Computed values

* a shorted capacitor of polar (Pca21) Hf0.5Zr0.5O2 (001) between N-ended TiN(111) electrodes, 8 cation planes thick, ordered alloy, rock-salt TiN strained to fit the film, abrupt single-domain model, polarization counted from cubic fluorite, with 1/2 O added for each outermost cation at its top interface, polarized away from the top interface: RPBE on r2SCAN+rVV10 geometries (remark: not checked against measurements; an electrode reconstructed) electric field across the film thickness (negative when opposing the polarisation) 6.9 MV/cm
* oxygen vacancy near the interface of germanium (001) with SiO2, layer: amorphous SiO2, distance from interface 2: 5.3 Å, bonded atoms: 2 Si: TASK (remark: one site in one model; the same calculation in HSE06 missed its lab check) effective correlation energy U_eff at charge state +1 -2.04 eV
* amorphous multicomponent oxide with In, Ga and Zn cations in a mole ratio of 2:3:1, Ga atom (bonded to 5 O at 1.83 to 2.06 Å), defect-free quenched configuration #6: HSE06 on r2SCAN geometries (remark: such values missed their lab check; a learned potential made the glass) ⁷¹Ga NMR quadrupolar coupling parameter C_Q -7.2 MHz
* clean zincblende ZnS(110), etch step XeF2(g) → F (on 1 Zn) + XeF (on 1 S) (XeF2 breaking its Xe-F bond), 1.22 nm² slab cell: r2SCAN+rVV10 (remark: not checked against measurements) intrinsic activation energy (relative to the adsorbed reactant) 0.47 eV, transition-state energy relative to the separated reactants -0.19 eV, reverse activation barrier, E_a,rev 0.39 eV
* Si (Fd-3m, cubic), Mn_Si at the 60° perfect dislocation, Burgers vector 1/2⟨110⟩, line along ⟨110⟩, glide plane (111), core structure: glide set, with a 5/7 ring and its core atoms paired along the line, one defect per 15.4 Å of line: HSE06 on r2SCAN geometries (remark: the same calculation in r2SCAN missed its lab check) dislocation binding energy of the defect with charge 0, positive if attractive 1.49 eV, dislocation binding energy of the defect with charge +1, positive if attractive 1.62 eV, dislocation binding energy of the defect with charge -1, positive if attractive 1.42 eV
* zinc-blende SiGe, defect pair of a P substitutional on Si and a Si-site vacancy (PSi–VSi), atomically ordered alloy, net magnetization 2 μB/cell (q = -1), 1 μB/cell (q = -2): r2SCAN (remark: the same atoms are lower as another defect; the spin is unsure; from an extrapolated curve; such barriers missed their lab check, and real ones can be far lower) classical e⁻ capture barrier (CCD curve crossing, q_initial = -1) 0.00 eV
* amorphous indium-zinc oxide (1:5 In:Zn), Zn atom (bonded to 4 O; 2.40 Å from the defect) at interstitial H (charge -1; as a hydroxyl; nearest metals Zn at 2.4 Å, Zn at 2.4 Å, Zn at 2.5 Å, Zn at 2.6 Å and Zn at 2.6 Å): r2SCAN (remark: such values missed their lab check; a learned potential made the glass; it may ionize in a larger cell; metals trap two of the electrons, and in HSE06 such forms are almost never as stable as charge +1; includes a lasting rearrangement of the glass) QCC C_Q for Zn-67 13.2 MHz, η (EFG) 0.57
* gas-phase dissociative ionization e⁻ + As(NH2)(OtBu)2 → As(NH2)(OtBu)⁺ + OtBu + 2 e⁻: B2GP-PLYP-D3(BJ)//ωB97X-D3(BJ) (remark: not checked against measurements) thermodynamic threshold energy at 0 K 9.57 eV
* the aqueous cleavage of the Si-O bond of SiF3-OSiH3 (a cluster model of SiO2) by F⁻ with NH4⁺, 3 further explicit waters, etchant at 1 mol/L, its parts already together, associative path: LC-ωPBE-D3(BJ)/SMD//B3LYP-D4 (remark: this method missed its lab check) Gibbs free energy barrier at 25 °C (largest rise from the reactants or any preceding minimum) 31.5 kJ/mol, base-10 logarithm of the per-bond Eyring rate in s⁻¹ at 25 °C and a pre-associated etchant concentration of 1 mol L⁻¹ 7.3
* α-Al2O3, defect pair of a Mg substitutional on Al and a Zn substitutional on Al (MgAl–ZnAl), charge 0, spin 1, about C1 symmetry, nucleus: O with 3 Al at 1.87 to 2.00 Å and 1 Zn at 2.05 Å, 2.63 Å from the atom with the most spin: PBEsol on HSE06 geometries (remark: the sign means little, as η is near 1) electric quadrupole interaction constant eQV_zz/h of O-17 -2.82 MHz
* amorphous multicomponent oxide with In, Ga and Zn cations in a mole ratio of 3:2:1, In atom (bonded to 6 O; 2.80 Å from the defect) at interstitial H (charge +1; as a hydroxyl; nearest metals Ga at 2.5 Å, In at 2.6 Å, In at 2.7 Å, In at 2.8 Å and In at 2.8 Å): r2SCAN (remark: not checked against measurements; a learned potential made the glass; without the cell's charged background, about 0.2 eV higher per unit of positive charge; with the core hole its sign may differ) initial-state contribution to the In 1s binding energy shift from the average over In atoms in the defect-free film -0.07 eV, initial-state chemical shift of the In 1s XPS binding energy from the same atom's defect-free value 0.25 eV
* Zr (P63/mmc), Ir migration by the interstitial mechanism: r2SCAN (remark: not checked against measurements; a lower path may be missing) solution energy at the highest saddle point, relative to bulk Ir 0.34 eV
* C-doped cubic BN (F-43m) with 1.56% of the N sites substituted (1.3×10²¹ cm⁻³), ordered neutral dopants, r2SCAN lattice parameters of the pristine host, site symmetry 3m, spin-orbit coupling neglected: r2SCAN (remark: not checked against measurements; another form is close in energy, and other methods may prefer it; one dopant per cell can't show mixed charge states) number of itinerant carriers in the host bands per dopant 0.00
* clean (0001)-oriented β-Si3N4 surface, etch step *NH2 + *NH → *N + NH3(g) (NH3 forming from NH2 and a neighbouring NH; once the site has reacted with 3 HBr), A_cell = 1.50 nm²: transition-state theory on RPBE//r2SCAN+rVV10 (remark: not checked against measurements; the initial surface may have a lower form; the surface is metastable, as it has a lower form) log10(k/s⁻¹) for barrier crossing at 25 °C -3.8, log10(k/s⁻¹) for barrier crossing at 250 °C 3.5, log10(k/s⁻¹) for barrier crossing at 600 °C 7.4
* charge-compensated Al/Gd co-doped polar orthorhombic HfO2 (Pca2_1) with Al on 6.25% and Gd on 6.25% of cation sites and vacancies on 3.12% of O sites, zero external stress, random alloy modelled by one Hf28Al2Gd2O62 SQS: PBEsol (remark: not checked against measurements; the polar phase is strongly distorted; uncertain, as one strain is very soft) polycrystalline bulk modulus in the Hill approximation 147 GPa, VRH shear modulus 41 GPa
* gaseous MoCl3(NCMe)⁻, triplet, rearranged, anion of: (acetonitrile)trichloromolybdenum: ωB97X-D3(BJ) vibrational zero-point energy 1.366 eV
* gas-phase reaction SiCl(CH3)3 + Si(OSiH3)3 → Si(CH3)3 + SiCl(OSiH3)3, second reactant: a molecular model of an E′ centre, which is a threefold Si with an unpaired electron; surface modeled: silica: ωB97X-D3(BJ) reaction entropy ΔS_r (298 K, 1 bar) -7.3 J/(mol K)
* zinc-blende GaAs (F-43m, cubic), defect pair of a Mg substitutional on Ga and Li at an interstitial site (Mg_Ga–Li_i), most stable configuration of each charge state: HSE06 hydrostatic strain-induced shift in formation energy for charge state q = 0 at ΔV/V = -1.5% 98 meV, hydrostatic strain-induced shift in formation energy for charge state q = 0 at ΔV/V = +1.5% -96 meV, change in defect formation energy at -2% biaxial strain in the (001) plane, most favorable orientation, charge state 0 130 meV, change in defect formation energy at +2% biaxial strain in the (001) plane, most favorable orientation, charge state 0 -157 meV, formation energy at -1% strain under [110] uniaxial stress relative to the unstrained crystal, charge state 0, energetically most favourable orientation 26 meV, formation energy at +1% strain under [110] uniaxial stress relative to the unstrained crystal, charge state 0, energetically most favourable orientation -39 meV
* HfO2 (Pca21), Al on Hf's site next to Sc on Hf's site, charge -1, spin 1/2, about C1 symmetry, nucleus: Al with 6 O at 1.91 to 2.03 Å, part of the defect, 1.91 Å from the atom with the most spin: HSE06 (remark: this charge is never the stable one; the electron may be partly the host's own; the isotropic part lacks core polarization) a_iso(²⁷Al) -30.0 MHz, ²⁷Al anisotropic hyperfine constant b (A∥ = a + 2b) 1.07 MHz
* monoclinic ZrO2 (P21/c, monoclinic), Ag substitutional on Zr (AgZr), N↑ − N↓ equivalent to 0 μB at q = +1 and 1 μB at q = 0: DD-r2SCAN (remark: the same atoms are lower as another defect; the spin is unsure; one charge is never the lowest (negative U); one vibration describes it poorly; from an extrapolated curve; such values missed their lab check) dimensionless Huang–Rhys coupling constant S for the defect relaxing in charge state +1 from its charge 0 geometry 52
* amorphous multicomponent oxide with In, Ga and Zn cations in a mole ratio of 10:1:1, 11 O atoms (those within 4 Å of the defect) at an O vacancy (charge +2; the missing O was bonded to 4 In; nearest metals In at 2.0 Å, In at 2.2 Å, In at 2.3 Å, In at 2.3 Å and Ga at 3.4 Å): r2SCAN (remark: not checked against measurements; a learned potential made the glass; without the cell's charged background, about 0.2 eV higher per unit of positive charge) average initial-state O 1s BE shift vs. the same atoms in the defect-free cell 0.08 eV
* Al4Sb3As (P-43m, cubic), Zr substitutional on Al (ZrAl), atomically ordered alloy: r2SCAN+rVV10 number of unpaired electrons per defect of charge +1 0.0, number of unpaired electrons per defect of charge 0 1
* amorphous multicomponent oxide with In, Ga and Zn cations in a mole ratio of 4:2:3, Ga atom (with a share of the trapped electrons; neighbours O at 1.84, 1.91 and 2.11 Å; nearest metal Zn at 2.46 Å; 1.49 Å from the defect) at an O vacancy with one H 2.2 Å away (charge -1; as H on metal; the missing O was bonded to 1 In, 1 Ga and 2 Zn; the metals nearest to the vacant site are Zn at 1.4 Å, Ga at 1.5 Å, Zn at 2.0 Å, In at 2.4 Å and Zn at 3.4 Å): HSE06 on r2SCAN geometries (remark: such values missed their lab check; a learned potential made the glass; it may ionize in a larger cell; metals trap two of the electrons, and in HSE06 such forms are almost never as stable as charge +1) ⁷¹Ga NMR quadrupolar coupling parameter C_Q 34.3 MHz, η (EFG) 0.88
* bare Ru(0001) surface, band of the symmetric Ru-Si stretch of Si bonded to two C and three Ru (mixed with the motion of the slab's own bonds; one mode per cell) at the reacting site after the step SiMe3* → SiMe2* + Me* (earlier: SiMe3(NMe2) dissociates at its bond to NMe2), 1.0 nm² per periodic cell: rev-vdW-DF2 (remark: such values missed their lab check in r2SCAN+rVV10; the product may have lower forms) harm. freq. 333 cm^-1
* V_N–H pair near the Si3N4/GaN heterointerface on the polar faces, 1.2 Å from the Ga-face GaN (0001) interface (interface 1) into the amorphous Si3N4: HSE06 (remark: one site in one model; shallow levels aren't counted; the passivant doesn't stay bonded at the defect) energetically favoured charge state with E_F at the top of the GaN valence band 2 e, q (E_F at GaN CBM) 0.00 e
* pristine Au(111), ordered monolayer of the amine C6H7N (R-NH2 → RNH2*, R = phenyl), 3.43 molecules/nm², 1 per cell: rev-vdW-DF2 (remark: this kind of calculation missed its lab check; such changes were mostly too negative; without the herringbone reconstruction) Φ_coated − Φ_uncoated -1.53 eV
* a-SiO2 with OH coverage of 4.1 nm⁻², C atom (in a molecule with no bond to the surface; bonded to 3 H and Si; one of 2 alike) of intact adsorbed SiMe2Cl2, adsorbed at an areal density of 0.69/nm²: r2SCAN+rVV10 (remark: one small patch, and a learned potential made the glass; the surface is metastable, as it has a lower form) r(C-H) 1.09 Å, r(C-Si) 1.84 Å, perpendicular height above the outermost heavy atom of the adsorbate-free substrate 1.5 Å
* TiSi2 (Cmcm, orthorhombic), P at an interstitial site (P_i), alternative low-energy site, P replacing and ejecting Si, coordinated by 3 Si and 4 Ti, displaced Si host atoms, 0.35 Å from closest ideal Si position: r2SCAN (remark: not checked against measurements; the lowest interstitial has a host atom off its site, which may take a high barrier to reach) relative energy above the r2SCAN lowest-energy site, where P has 2 Si and 6 Ti nearest neighbors and host Si atoms are relaxed off their lattice sites, no ZPE 0.12 eV
* ZrSiO4 (I41/amd), interstitial H next to interstitial H, charge 0, C2 symmetry, local vibrational mode: the highest of 2, mainly a stretch of H-H: r2SCAN harm. freq. 4433 cm^-1, harmonic LVM frequency ω after D substitution of both H atoms in the defect 3136 cm^-1
* a-SrTiO3, reaction Ti-O + H2 → Ti-H + H-O of one molecule with one Ti-O bond, at a representative 1.74 Å Ti–O bond, attacked Ti coordinated by 5 O, leaving O by 1 Ti and 3 Sr at 111°, 127° and 142° to the bond: rev-vdW-DF2 on r2SCAN+rVV10 geometries (remark: not checked against measurements; a learned potential made the glass; other bonds change too; the search is unsure in glasses with a metal) relative energy ΔE of the reactant complex (free gas + empty glass = 0) 0.61 eV
* [CuI]3 + Si2H6 thermal ALD of Cu on an Cu(111) substrate, doses: 10 Pa for 2 s then 100 Pa for 10 s, with 5 s purges: a mean-field microkinetic model on rev-vdW-DF2 (worse than guessing on published processes) (remark: this model missed its lab check; growth may be false or begin too cold, as the functionals may put it too far downhill; by-products leave only because the model's crowding weakens their binding; self-limited growth, with solid Cu15Si4 favoured) net Cu loading per cycle at T = 200 °C 0.34 atoms/nm², net Cu loading per cycle at T = 300 °C 2.3 atoms/nm², net Cu loading per cycle at T = 400 °C 20 atoms/nm²
* otherwise uncovered (10-10) surface of InN, reaction Ga(CH3)2* + H* → GaCH3* + CH4(g) (elimination from an adsorbed fragment; the group's CH3 leaves with the other site's H) at two bonded surface atoms (In-H and N-Ga(CH3)2), in-plane supercell area 1.61 nm²: rev-vdW-DF2//r2SCAN+rVV10 (remark: not checked against measurements; a carrier lies partly on the slab's underside; the surface rearranged as it relaxed) E_a 1.59 eV, E_b,rev referenced to the adsorbed products 1.78 eV